Computed values

TiN(100) (clean surface), surface Ti atom (bonded to 5 N, and to C of the adsorbate; 0.1 Å below the adsorbate-free surface's top heavy atom; one of 2 alike) beside intact adsorbed AlMe3, surface coverage 0.86 nm⁻² by PBEsol ΔSCF on r2SCAN+rVV10 geometries (remark: its lab check passed, but had no case like this) => core-level Ti 2p3/2 binding-energy shift (relative to the substrate's own line) 0.06 eV
α-Al2O3 [R-3c], interstitial Na by DFT-HSE06 => distance from the Na atom to its nearest neighbour, O (charge +1) 2.03 Å
gas-phase reaction GaMe2(iPr) → GaHMe2 + propene by transition-state theory on r2SCAN-D4//PBE0-D3(BJ) (remark: not checked against measurements) => log10 of the high-pressure rate constant in s⁻¹ (200 °C) -2.2, log10 of the high-pressure rate constant in s⁻¹ (300 °C) 0.4, log10 of the high-pressure rate constant in s⁻¹ (400 °C) 2.3
amorphous Ga2O3, O atom (neighbours Ga at 1.87 Å (which has 3 O), Ga at 1.88 Å (4 O), Ga at 1.89 Å (4 O); 3.4 Å from the defect) at an O vacancy holding one H (charge 0; as H on metal; the missing O was bonded to 3 Ga; nearest metals Ga at 1.7 Å, Ga at 1.9 Å, Ga at 2.5 Å, Ga at 3.3 Å and Ga at 3.3 Å) by LAK on r2SCAN geometries (remark: not checked against measurements; a learned potential made the glass; this form is never the stable one in HSE06) => isotropic ¹⁷O hyperfine coupling -85.0 MHz, principal ¹⁷O hyperfine value (smallest in size) -74.0 MHz, principal ¹⁷O hyperfine value (middle in size) -74.0 MHz, principal ¹⁷O hyperfine value (largest in size) -106 MHz
[TeCl₄(H₂O)₂](aq) + Cl⁻(aq) ⇌ [TeCl₅]⁻(aq) + 2 H₂O by ωB97M-V/SMD//B3LYP-D4 with 12 explicit outer waters (remark: this method missed its lab check; the method's mean absolute error on like measurements is 1.8 log units) => log10 of the binding constant at 25 °C 2.0, standard Gibbs energy of reaction at 25 °C -11.6 kJ/mol
Al6Re [Cmcm], Al-Re divacancy by RPBE + transition-state theory with r2SCAN vibrations (remark: the same calculation in r2SCAN missed its lab check on diffusion in compounds; a lower path may exist; may depend on the cell's size) => log10 of the defect's own diffusion coefficient in cm²/s at 300 °C (along a) -30.4
halite-type Ga₀.₇₅Sc₀.₂₅N with gadolinium replacing 2.08% of the host cations, σ = 0, single SQS configuration, Ga₃₅Sc₁₂GdN₄₈ by r2SCAN+rVV10 (remark: this method missed its lab check) => energy relative to the wurtzite phase 464.0 meV per formula unit
HCl on p(2×1)-O/W(110), 0.5 ML O in threefold hollows, molecular adsorption, coverage 0.88 nm⁻² by vdW-DF2 (remark: not checked against measurements; at best metastable, as a reacted form is lower in r2SCAN+rVV10) => adsorption energy (negative if bound) -0.26 eV
Si2H6 adsorbed on dried amorphous SiO2, with strained, exposed Si and 1.4 free OH per nm², coverage 0.69 per nm², intact by ωB97M-V//r2SCAN+rVV10 (remark: the same calculation in r2SCAN+rVV10 missed its lab check; one small patch, and a learned potential made the glass; the surface is metastable, as it has a lower form; at best metastable, as a reacted form is lower in r2SCAN+rVV10) => adsorption energy (negative if bound) -0.58 eV
cyclo[CH(SiCl₃)CHCHCHCH](ad) → C5H5(ad) + SiCl₃(ad) reaction on the Si termination of TiSi(210) (unit cell with b < c < a) by rev-vdW-DF2 (remark: this method missed its lab check) => activation barrier from the adsorbed reactant 0.64 eV, energy of the transition state relative to the gas-phase reactant -0.38 eV
dissociative attachment process e + Si(GeH₃)Cl₃ → Cl⁻ + Si(GeH₃)Cl₂ in the gas phase by ωB97M-V//ωB97X-D3(BJ) (remark: not checked against measurements) => thermochemical threshold energy at 0 K 1.07 eV
the reaction CH3C* → CH2C* + H* on Al-terminated Al3Ta(110) by harmonic transition-state theory on r2SCAN+rVV10//rev-vdW-DF2 (remark: the same calculation in rev-vdW-DF2 missed its lab check on barriers) => log10 of the forward rate constant in s⁻¹ (200 °C) 1.8, log10 of the forward rate constant in s⁻¹ (300 °C) 3.7, log10 of the forward rate constant in s⁻¹ (400 °C) 5.1, log10 of the backward rate constant in s⁻¹ (300 °C, per site at unit coverages) 7.5
Li2CuSn2 [I41/amd], r2SCAN structure by HSE06 + Boltzmann transport with a constant mean free path (remark: not checked against measurements) => transverse orbital magnetoresistance Δρ/ρ (averaged over three axes, with field times mean free path at 100 T nm) 2.2 %, transverse orbital magnetoresistance Δρ/ρ (averaged over three axes, with field times mean free path at 1000 T nm) 48 %, longitudinal orbital magnetoresistance Δρ/ρ (averaged over three axes, with field times mean free path at 100 T nm) 0.92 %, longitudinal orbital magnetoresistance Δρ/ρ (averaged over three axes, with field times mean free path at 1000 T nm) 18 %
polar orthorhombic (Pca21) HfO2 with Gd on 6.25% of the cation sites, Sc on 6.25% of the cation sites and compensating vacancies on 3.12% of the O sites, stress-free, one quasi-random Hf28Gd2Sc2O62 cell by DFT (LDA) (remark: not checked against measurements) => mean optical permittivity 5.06
pair of neutral S and Cr atoms in vacuum, unrestricted formalism, lowest electronic state obtained by scalar-relativistic r2SCAN => expectation value of S² (1.1 Å apart) 6.01, expectation value of S² (1.2 Å apart) 6.01, expectation value of S² (1.3 Å apart) 2.02, expectation value of S² (1.4 Å apart) 6.02, expectation value of S² (1.5 Å apart) 6.04, expectation value of S² (1.6 Å apart) 6.06
amorphous In-Ga-O with In:Ga = 3:1, O atom (bonded to 2 In and 1 Ga; 2.80 Å from the defect) at interstitial H (charge -1; as H on metal; nearest metals In at 1.8 Å, In at 1.9 Å, Ga at 3.1 Å, In at 3.2 Å and In at 3.4 Å) by HSE06 on r2SCAN geometries (remark: such values missed their lab check; a learned potential made the glass; usually not the lowest form at this charge; includes a lasting rearrangement of the glass; the sign means little, as η is near 1) => quadrupole coupling C_Q of ¹⁷O -4.59 MHz
the gas-phase dissociative ionization e⁻ + SiF(OH)3 → SiF(OH)2⁺ + OH + 2 e⁻ by ωB97M-V//ωB97X-D3(BJ) (remark: not checked against measurements) => thermochemical threshold energy at 0 K 13.23 eV
underdense amorphous InGaZnO₄ of density 5.53 g/cm³, O atom (bonded to 1 In and 2 Zn; 3.51 Å from the defect) at interstitial H (charge -1; as a hydroxyl; nearest metals Zn at 2.3 Å, In at 2.5 Å, In at 2.6 Å, In at 3.0 Å and Ga at 3.5 Å) by DFT-r2SCAN (remark: such values missed their lab check; a learned potential made the glass; metals trap two of the electrons, and in HSE06 such forms are almost never as stable as charge +1; includes a lasting rearrangement of the glass) => quadrupole coupling C_Q of ¹⁷O 3.88 MHz, field-gradient asymmetry η 0.45
first intermediate in the aqueous cleavage of the Si-N bond of Si(NH2)3-NH2 (a cluster model of silicon nitride) by H3PO4 with H3O⁺, 3 further explicit waters, etchant at 1 mol/L, its parts already together, associative path; at this point: adduct by ωB97M-V/SMD//B3LYP-D4 => Si-N Wiberg bond order (bond to the leaving group) 0.48, intrinsic atomic orbital charge on the central Si 1.74 e, intrinsic atomic orbital charge on the leaving N -0.78 e, Si-O Wiberg bond order (new bond) 0.46
gaseous CrOBr⁺, triplet, cation of: bromooxochromium by ωB97X-D3(BJ) (remark: a ground state's spin is unsure) => zero-point energy 0.108 eV
one Na atom on free-standing monolayer 1H-MoSe2 with a vacancy of one Mo and three of its Se neighbours (cut from the upper face), where it lands from above, in a periodic sheet of 77 atoms by HSE06+rVV10 on r2SCAN+rVV10 geometries => highest filled level relative to the vacuum (on the atom's side) -5.17 eV, lowest empty level relative to the vacuum (on the atom's side) -4.16 eV
gas-phase ion-pair formation e⁻ + AlH2(NHtBu) → AlH(NHtBu)⁺ + H⁻ + e⁻ by PBE0-D3(BJ)//ωB97X-D3(BJ) (remark: not checked against measurements) => thermochemical threshold energy at 0 K 9.06 eV
atomic H adsorbed on diamond(111), with one H on each top C atom, coverage 1.14 per nm² by rev-vdW-DF2//r2SCAN+rVV10 (remark: not checked against measurements) => adsorption energy (negative if bound) -0.14 eV, adsorption energy (against half a free H2 molecule) 2.29 eV
gas-phase reaction Ga(acac)3 + HF → GaF(acac)2 + Hacac, acac: acetylacetonato by PBE0-D3(BJ) (remark: not checked against measurements; the barrier from the reactants' complex may be much higher) => activation enthalpy at 298 K (one step, from separated reactants) 58.4 kJ/mol, activation entropy at 298 K and 1 bar (one step, from separated reactants) -141 J/(mol K)